First-principles data

compound	system	method	remark	atoms-in-molecules (AIM) charge on Hf in the ground state [e]	Bader charge on core-ionised Hf, counting the hole's positive charge [e]
fluorinated monoclinic HfO2(001) surface with 7.6 bridging F atoms per nm²	surface Hf atom (bonded to 4 O and 2 F, and to O of the adsorbate; 1.0 Å below the adsorbate-free surface's top heavy atom) beside intact adsorbed iPrOH, coverage 0.95 per nm²	r2SCAN on r2SCAN+rVV10 geometries	one of several forms of this termination; the surface is metastable, as it has a lower form	2.68	2.85